{"formula": "N on O's site near the interface of amorphous Al2O3 on ZnO(11-20)", "case": "at a depth of 2.3 Å in the ZnO from interface 1", "xc": "TASK", "remark": "one site in one model; shallow levels aren't counted", "stable charge state q at EF = EV (ZnO) [e]": 2, "stable charge state for the Fermi level at the ZnO conduction band minimum [e]": -1}